| compound | case | theory | result |
|---|---|---|---|
| zinc-blende Ge0.5Si0.5 | Fe substituting for Ge | r²SCAN | shortest Fe–Si bond length, q = 0 2.25 Å; displacement of Fe from the lattice site in charge state 0 0.08 Å; shortest Fe–Si bond length, q = -1 2.23 Å; displacement of Fe from the lattice site in charge state -1 0.08 Å; shortest Fe–Si bond length, q = -2 2.21 Å; displacement of Fe from the lattice site in charge state -2 0.04 Å |
| hexagonal molybdenum disilicide | interstitial Fe atom | HSE | shortest Fe–Si bond length, q = -1 2.03 Å; shortest Fe–Si bond length, q = -2 2.00 Å |